Calculations on KAuH₂F₈ [C2/m] with r²SCAN yield a mean electron mass of 9.10 m_e.